According to PBEsol, a neutral S vacancy (VS) in a sheet of HfSn₂S₂Se₄ (27-atom cell) (remark: doubtful) has an electron affinity of 5.25 eV. At the r2SCAN level, Hg₃Zn₂Te₅(100) surface [C2] (15.0 Å film) shows an electron affinity of 4.31 eV. According to HSE06, a sheet of MnPdO4 [C2/m] (1 layer) (remark: not the ground state) has an electron affinity of 6.13 eV. According to HSE06, the (110) surface of BaScAuTe3 [P21/m] (11.5 Å film) has an electron affinity of 3.06 eV. At the HISS level, a sheet of ThOHCl [R-3m] (1 layer) shows an electron affinity of 3.08 eV. According to PBEsol, the (010) surface of Sc2Te3 [P21/m] (10.1 Å film) has an electron affinity of 4.55 eV. According to r2SCAN, K₂NaNbSe₄(100) surface [I4̄2m] (12.0 Å film) has an electron affinity of 3.93 eV. At the vdW-DF2 level, Cd₂In₂O₅(112̄0) surface [R3m] (5.3 Å film) shows an electron affinity of 5.39 eV. At the LDA level, Ga₄N₂PAs(010) surface [Cm] (5.3 Å film) shows an electron affinity of 4.66 eV. According to HSE06, a (001) film of NiGaO3 (about 9 Å thick ({0001} on the underlying hexagonal axes), with Sc for the outermost Ga) has an electron affinity of 5.76 eV. According to sX-LDA, GaInAs₂(110) surface [Pmc2₁] (7.2 Å film) has an electron affinity of 4.09 eV. According to vdW-DF-cx, the (100) surface of Ca2PdH4 [I4/mmm] (7.0 Å film) has an electron affinity of 3.01 eV. At the optB88-vdW level, a freestanding sheet of AsS₂ [C2] (1 layer) shows an electron affinity of 3.60 eV. At the PBEsol+D3(BJ) level, Mg₃N₂(112̄0) surface [R3̄c] (5.4 Å film) shows an electron affinity of 2.68 eV. At the HISS level, BiGaO₃(001) surface [Pcca] (9.9 Å film) shows an electron affinity of 2.17 eV. According to HSE06@PBE, Ge₂Si(101) surface [I4₁/amd] (11.6 Å film, hydrogen-capped) has an electron affinity of 3.12 eV. At the PBEsol level, the (100) surface of NaLi2AgI4 [I-42m] (16.5 Å film) shows an electron affinity of 3.48 eV. At the r2SCAN level, Cd₂Hg₂STe₃(112̄0) surface [R3m] (4.5 Å film) shows an electron affinity of 3.68 eV. According to r2SCAN, ScCuSnS₃(110) surface [Cmc2₁] (10.8 Å film) has an electron affinity of 3.71 eV. At the LDA level, In₂Al₃P₄Sb(112̄0) surface [R3m] (4.1 Å film) shows an electron affinity of 3.67 eV. At the HSE06 level, a (010) film of Pb3Sn2Se5 (about 9 Å thick ({100} on the underlying cubic axes), with Zn for the outermost Sn) shows an electron affinity of 4.03 eV. According to PBEsol, Pb₂Sn₂SSe₃(110) surface [P4mm] (9.0 Å film) has an electron affinity of 3.75 eV. According to HSE06, a neutral Cr vacancy (VCr) in a sheet of LiCrBr₄ (36-atom cell) has an electron affinity of 7.08 eV. At the rev-vdW-DF2 level, a freestanding sheet of PtSSe [Pm] (2 layers) shows an electron affinity of 4.71 eV.